Computed values

Formula; Space group; Case; Method; Remark; Result
RbAgO2; C2/c; (100) surface, 13.1 Å film; PBEsol; -; surface energy 0.41 J/m2
CaNbBi2O8; Cmmm; -; r²SCAN+D3(BJ); -; volume 13.7 Å³/atom
ordered Cd0.4Zn0.6O; Imm2; Cd-site Ga (Ga_Cd), 1 in 6; LDA; doubtful: it includes the strain energy of another functional's geometry; substitution energy -1.90 eV
Zr3TaSi2; Fmm2; neutral missing Si atom (v_Si), 36-atom cell, from the pure elements; r2SCAN; -; formation energy 3.90 eV